| Crystal | Symmetry | System | Method | Remark | Result |
|---|---|---|---|---|---|
| NbCoCu4 | F-43m | - | MS1 | doubtful: a missing or small moment may come from starting with too little spin, or none | formation energy 0.09 eV per atom |
| Ir$_{5}$Sn$_{2}$ | P4/mmm | - | DFT-PBEsol | - | density of states within about 0.2 eV of the Fermi level 1.054 states/eV per atom; shear modulus (Hill average) 69.87 GPa; Young's modulus (Hill average) 189.0 GPa; elastic constant C11 293.6 GPa; elastic constant C12 174.0 GPa; elastic constant C13 191.7 GPa |
| Cd$_{5}$Hg$_{3}$S$_{8}$ | P3m1 | (11$\bar{2}$0) plane strained biaxially by -1.6% | DFT-r2SCAN | - | lattice constant a 4.152 Å; lattice constant c 26.76 Å; density 5.803 g/cm³; mean distance to the nearest neighbour 2.542 Å; shortest distance from Hg to its first shell of neighbours 2.553 Å; longest distance from Hg to its first shell of neighbours 2.568 Å |
| HfTi2S6 | P-31m | - | PBE0 | - | calculated band gap 1.73 eV |
| BaAu$_{2}$AlSn | P4/nmm | at p = 2 GPa | DFT-PBEsol | - | volume 23.2 Å³ per atom |
| MgCdZn2S4 | R3m | +0.75% biaxial strain in the (0001) plane | DFT (LDA) | - | hole mass (harmonic mean over directions) 0.489 m_e |
| Li$_{2}$LaSi$_{2}$ | P4/mmm | - | DFT-PBEsol | - | density of states within about 0.2 eV of the Fermi level 0.539 states/eV per atom |
| Rh$_{2}$Cu$_{7}$ | Fmmm | - | DFT-r2SCAN | - | volume 12.0 Å³ per atom |